Calculated properties

crystal; space group; system; method; remark; result
CuOsO₃; No. 167; -; GGA-PBE; -; "cell length a 5.165 angstrom; unit cell dimension c 13.70 angstrom"
In₃P₂As; No. 119; (1 0 0)-oriented surface, 8.4-Å-thick slab; GGA-PBEsol; -; surface energy per unit area 0.64 J/m²
NiSi2; Fm-3m; (110) surface, 5.7 Å film; r²SCAN; -; density of states within about 0.2 eV of the Fermi energy 0.414 states/eV per atom
W; No. 229; (1 1 1)-oriented surface, 6.4-Å-thick slab; GGA-PBE; -; density of states within about 0.2 eV of the Fermi energy 0.928 states/eV per atom
Al₂O₃; No. 160; Ga replacing Al (5-fold site), 1 in every 14 substituted; GGA-PBE; -; energy of substitution 3.32 eV
Sn2SSe3; P21/m; -; PET-OMAD-S+D3(BJ) (machine-learned potential); doubtful: it relaxed to a cell whose proportions differ from the given one's by over 8%; lowest ω_opt(Γ) (< 0 if imaginary) 39.69 cm-1
InGaAlSb3; Imm2; neutral In interstitial, 30-atom cell, from the pure elements; GGA-PBEsol; doubtful; E_f 1.47 eV
TiSi; No. 65; Hf replacing Ti, 25% Hf substitution; DFT-LDA; -; density of states within about 0.4 eV of the Fermi energy 0.600 states/eV per atom
Ca₂NH; No. 164; -; GGA-PBEsol; -; "cell length a 3.470 angstrom; unit cell dimension c 6.085 angstrom; mass density 2.490 g/cm^3; average nearest-neighbour interatomic distance 2.449 angstrom; shortest nearest-neighbor distance 2.374 angstrom"
MnSeO₃; No. 62; (1 0 0)-oriented surface, 6.0-Å-thick slab; GGA-PBEsol; not the ground state; total magnetic moment per atom 1.00 μB/atom
CoNi₃Si₈; No. 65; Cu replacing Ni (site 1 of 2), 1 in every 6 substituted; GGA-PBEsol; -; "cell length a 7.611 angstrom; b lattice parameter 10.79 angstrom; unit cell dimension c 3.802 angstrom; doped-site bond distance d_avg, averaged over the 8 nearest neighbours 2.385 angstrom; change in cell volume per atom 1.737 %"
Ta₃GeSi₅; No. 5; (0 0 1)-oriented surface, 13.3-Å-thick slab; r²SCAN; -; density of states within about 0.2 eV of the Fermi energy 0.593 states/eV per atom